1.13-µm-thick Ga2AsP layer doped at 1 × 10¹⁵ cm⁻³
functional: PBE phonon scattering with HSE06-matched bands in an energy-diffusion equation
drift velocity of electrons at the breakdown electric field: 0.604 10⁷ cm/s

CrB-type vanadium monoboride(111) surface
functional: DFT (PBE)
surface energy γ: 3.36 J/m^2